Computed values

Al3As2P (space group No. 156); PBEsol; elastic modulus C13 39.02 GPa; elastic modulus C33 155.6 GPa; elastic modulus C44 32.51 GPa; νH 0.278; calculated Vickers hardness (empirical relation) 6.051 GPa; longitudinal sound velocity vl (polycrystalline) 6.291 km/s
Cd4Mg3S5Se2 (space group No. 160); PBEsol; elastic modulus C13 40.38 GPa; elastic modulus C33 87.57 GPa; elastic modulus C44 14.34 GPa; νH 0.366; longitudinal sound velocity vl (polycrystalline) 4.418 km/s; aggregate shear-wave velocity VS 2.032 km/s
InLaS2 (space group No. 166); r2SCAN; elastic modulus C13 28.41 GPa; elastic modulus C33 61.44 GPa; elastic modulus C44 18.43 GPa; νH 0.294; longitudinal sound velocity vl (polycrystalline) 3.876 km/s; aggregate shear-wave velocity VS 2.092 km/s
CsRbHgO2 (space group I4mm); PBEsol; elastic modulus C13 22.82 GPa; elastic modulus C33 64.18 GPa; elastic modulus C44 8.20 GPa; νH 0.325; longitudinal sound velocity vl (polycrystalline) 2.614 km/s; aggregate shear-wave velocity VS 1.331 km/s
La2Rh (space group No. 166); PBEsol (remark: doubtful: it relaxed to a cell whose proportions differ from the given one's by over 8%); elastic modulus C13 23.45 GPa; elastic modulus C33 21.08 GPa; elastic modulus C44 22.42 GPa; ħω_p (directional average) 4.291 eV; bare in-plane plasma frequency ωp,ab 4.556 eV; c-axis Drude plasma frequency 3.706 eV
S4Se2Sn3 (space group No. 156); rVV10; elastic modulus C13 17.92 GPa; elastic modulus C33 32.78 GPa; elastic modulus C44 9.70 GPa; νH 0.272
Nb3S8Ti (space group No. 160); rVV10; elastic modulus C13 13.12 GPa; elastic modulus C33 48.68 GPa; elastic modulus C44 8.20 GPa; maximum atom-resolved spin moment 0.301 μ_B; νH 0.286
BrCaO6Rh (space group No. 149); PBEsol; elastic modulus C13 56.06 GPa; elastic modulus C33 117.5 GPa; elastic modulus C44 45.94 GPa; νH 0.278; longitudinal sound velocity vl (polycrystalline) 6.127 km/s; aggregate shear-wave velocity VS 3.400 km/s
MgO6WZn2 (space group No. 146); r2SCAN; elastic modulus C13 91.37 GPa; elastic modulus C33 249.8 GPa; elastic modulus C44 69.74 GPa; νH 0.288; longitudinal sound velocity vl (polycrystalline) 6.191 km/s; aggregate shear-wave velocity VS 3.376 km/s
Al3AsP2 (space group No. 115); PBEsol; elastic modulus C13 62.13 GPa; elastic modulus C33 120.5 GPa; elastic modulus C44 56.44 GPa; νH 0.274; calculated Vickers hardness (empirical relation) 6.576 GPa; longitudinal sound velocity vl (polycrystalline) 7.018 km/s
AlCuYZn (space group No. 160); PBEsol; elastic modulus C13 60.28 GPa; elastic modulus C33 74.56 GPa; elastic modulus C44 35.88 GPa; ħω_p (directional average) 4.987 eV; bare in-plane plasma frequency ωp,ab 5.344 eV; c-axis Drude plasma frequency 4.180 eV
YInCO (space group R-3m); PBEsol; elastic modulus C13 83.13 GPa; elastic modulus C33 216.6 GPa; elastic modulus C44 54.25 GPa; νH 0.271; longitudinal sound velocity vl (polycrystalline) 6.129 km/s; aggregate shear-wave velocity VS 3.433 km/s
YCuP (space group P-6m2); HSE06; elastic modulus C13 51.13 GPa; elastic modulus C33 176.9 GPa; elastic modulus C44 78.16 GPa; νH 0.220; longitudinal sound velocity vl (polycrystalline) 6.115 km/s; aggregate shear-wave velocity VS 3.665 km/s
CdHgTe8Zn6 (space group No. 156); PBEsol; elastic modulus C13 28.58 GPa; elastic modulus C33 91.53 GPa; elastic modulus C44 16.90 GPa; νH 0.312; longitudinal sound velocity vl (polycrystalline) 3.494 km/s; aggregate shear-wave velocity VS 1.826 km/s
K2MgGeTe4 (space group I-42m); PBEsol; elastic modulus C13 9.39 GPa; elastic modulus C33 50.72 GPa; elastic modulus C44 8.74 GPa; νH 0.268; longitudinal sound velocity vl (polycrystalline) 2.755 km/s; aggregate shear-wave velocity VS 1.550 km/s
CdPb3S2Se2 (space group No. 160); PBEsol; elastic modulus C13 48.36 GPa; elastic modulus C33 85.97 GPa; elastic modulus C44 33.10 GPa; νH 0.323; longitudinal sound velocity vl (polycrystalline) 3.474 km/s; aggregate shear-wave velocity VS 1.778 km/s
D022 MoNi3 (space group I4/mmm); r2SCAN; elastic modulus C13 201.1 GPa; elastic modulus C33 355.2 GPa; elastic modulus C44 146.6 GPa; νH 0.321; longitudinal sound velocity vl (polycrystalline) 6.348 km/s; aggregate shear-wave velocity VS 3.258 km/s
LaCo2GeP (space group I4mm); PBEsol; elastic modulus C13 99.52 GPa; elastic modulus C33 137.6 GPa; elastic modulus C44 100.9 GPa; maximum atom-resolved spin moment 0.605 μ_B; ħω_p (directional average) 3.768 eV; bare in-plane plasma frequency ωp,ab 3.133 eV
CuPdSc2 (space group No. 123); HSE06; elastic modulus C13 77.76 GPa; elastic modulus C33 151.1 GPa; elastic modulus C44 43.53 GPa; νH 0.320; longitudinal sound velocity vl (polycrystalline) 5.081 km/s; aggregate shear-wave velocity VS 2.614 km/s
BeHSbSr (space group No. 156); SOGGA11; elastic modulus C13 17.92 GPa; elastic modulus C33 69.47 GPa; elastic modulus C44 33.77 GPa; νH 0.178; longitudinal sound velocity vl (polycrystalline) 4.460 km/s; aggregate shear-wave velocity VS 2.792 km/s
BMg (space group No. 166); r2SCAN; elastic modulus C13 13.96 GPa; elastic modulus C33 184.0 GPa; elastic modulus C44 24.81 GPa; νH 0.223
Ca2Na2SeTeF2 (space group P4mm); HISS; elastic modulus C13 30.34 GPa; elastic modulus C33 76.78 GPa; elastic modulus C44 11.30 GPa; νH 0.329; longitudinal sound velocity vl (polycrystalline) 4.305 km/s; aggregate shear-wave velocity VS 2.174 km/s
Ca3Se2Te (space group No. 164); HSE06; elastic modulus C13 29.87 GPa; elastic modulus C33 80.37 GPa; elastic modulus C44 36.77 GPa; νH 0.227; longitudinal sound velocity vl (polycrystalline) 4.715 km/s; aggregate shear-wave velocity VS 2.801 km/s
Br3ClH2Sc2 (space group No. 156); LDA; elastic modulus C13 11.22 GPa; elastic modulus C33 42.80 GPa; elastic modulus C44 9.68 GPa; νH 0.248